First-principles data

[DD-PBE0 on HSE06 geometries] rutile TiO2 (P42/mnm), Os_Ti center, charge +3, spin 1/2, about D2h symmetry, nucleus: Ti with 6 O at 1.91 to 2.09 Å, 3.64 Å from the atom with the most spin, mean of 4 alike (remark: not checked against measurements; the sign means little, as η is near 1): ⁴⁷Ti QCC = -22.9 MHz